First-principles data

Compound	Space group	Method	ΔH_f [eV atom⁻¹]
Ca2MgZn9	R-3m	DFT (r2SCAN)	-0.2
RbLaCo2Cl8	R-3	r2SCAN+U+rVV10	-1.8